(101) Sn3Ge surface [P-4m2] by r²SCAN -> surface energy 0.71 J m⁻²
(0001) Zr5AlSn3 surface [P63/mcm] by r²SCAN -> surface energy 1.70 J m⁻²
(001) FeAsO3 surface [Pnma] by r2SCAN+U -> surface energy 0.07 J m⁻²
(100) ZrTiC surface [C2/m] by r²SCAN -> surface energy 1.73 J m⁻²
Hf7ZrO16 [P1], (01-1) surface by r²SCAN (remark: may be polar) -> surface energy 1.64 J m⁻²
(101) Ra4Ta4O11 surface [P4/mmm] by r²SCAN (remark: perhaps lowered by a distortion) -> surface energy 1.12 J m⁻²
(100) Cs2TlYBr6 surface [Fm-3m] by r2SCAN+rVV10 (remark: perhaps lowered by a distortion) -> surface energy 0.19 J m⁻²
(110) HfCoGa2 surface [I4mm], no spin by r²SCAN -> surface energy 1.82 J m⁻²
(010) Mn2FeB2 surface [Cmmm] by r²SCAN -> surface energy 2.54 J m⁻²
(110) Co2Al surface [P4/mmm] by r²SCAN -> surface energy 2.22 J m⁻²
ZnRh2O4 (zinc rhodium oxide) [Fd-3m], (311) surface by r2SCAN+rVV10 -> surface energy 2.12 J m⁻²
(013) ThRuSi2 surface [P21/m] by r²SCAN -> surface energy 1.64 J m⁻²
(110) Ca3BiP surface [Pm-3m] by r2SCAN+rVV10 (remark: may be polar) -> surface energy 1.28 J m⁻²
RbCu2I3 [Cmcm], (110) surface by r2SCAN+rVV10 -> surface energy 0.19 J m⁻²
(10-14) BiAl(BO3)2 surface [R-3] by r²SCAN -> surface energy 0.63 J m⁻²
(30-31) La2PtGe3 surface [P6/mmm] by r²SCAN -> surface energy 1.08 J m⁻²